Simulation summary

Crystal; System; Theory; Remark; H(products) − H(reactants) at 298 K [kJ/mol]
the gas-phase abstraction Cu(P(CH3)3)(acac) + O → Cu(P(CH2)(CH3)2)(acac) + OH; acac: acetylacetonate; PBE0-D3(BJ)//ωB97X-D3(BJ); the same calculation in ωB97M-V missed its lab check on transition metals' reaction enthalpies; -24.1